First-principles data

r²SCAN gives Fe on Ga's site at the Ga core of the 90° Shockley partial in gallium arsenide (F-43m, no. 216) (Burgers vector 1/6⟨112⟩, line along ⟨110⟩, glide plane (111), core structure: glide set, with the double-period reconstruction, one defect per 16.0 Å of line) a nearest-neighbor distance of Fe in bulk, q = -1 of 2.42 Å, a Löwdin charge of Fe in the bulk, charge state -1 of 0.96 e and a Hirshfeld moment on the Fe atom in the bulk crystal (q = -1) of 3.33 Bohr magnetons.